DFT results

1. hydroxylated (-111) surface of monoclinic HfO2 with 2.3 terminal and 2.3 bridging OH groups per nm², C atom (in C13H17Hf; bonded to 3 C and Hf; one of 2 alike) of the adsorbed product of the step O-H* + Hf(MeCp)2Me(OMe) → O-Hf(MeCp)2Me* + MeOH, coverage 0.76 per nm²: PBEsol ΔSCF on r²SCAN+rVV10 geometries (remark: its lab check passed, but had no case like this; the product may have lower forms) BE(C 1s) relative to E_vac of the surface prior to adsorption (single-line experimental calibration) 289.68 eV
2. β-Si3N4(0001) termination carrying 6.0 NH2 + 6.0 NH per nm², C atom (in C4H13N2Si; bonded to 3 H and N; one of 4 alike) of the adsorbed product of the step N-H* + SiH(NMe2)3 → N-SiH(NMe2)2* + HNMe2, coverage 0.67 per nm²: r²SCAN ΔSCF on r²SCAN+rVV10 geometries (remark: its lab check passed, but had no case like this; the product may have lower forms) BE(C 1s) relative to E_vac of the surface prior to adsorption (single-line experimental calibration) 290.24 eV